First-principles data

When the reaction cyclo[CH2CH2CH2CH2CH2]* → cyclo[CH2CH2CH2CH2CH]* + H* on Ru/Si-terminated CsCl-type RuSi(110) is calculated with RPBE//rev-vdW-DF2 (remark: not checked against measurements), the reaction energy (each species adsorbed separately) is 0.79 eV.